With DFT-PBEsol, we obtain for the (1 3 0) V$_4$AlC$_4$ surface (#87) a surface energy σ of 1.76 J/m². With DFT-r2SCAN, we obtain for the (0001) BaY$_2$MnHPO$_2$F$_2$ surface (#160) (remark: may be polar) a surface energy σ of 1.69 J/m². With DFT-r2SCAN, we obtain for the (0001) surface of MoMn4Fe3 (R-3m) a surface energy σ of 2.06 J/m². Calculations on the (0 1 1) zinc silicate surface (#74) with DFT-r2SCAN yield a surface energy σ of 0.79 J/m².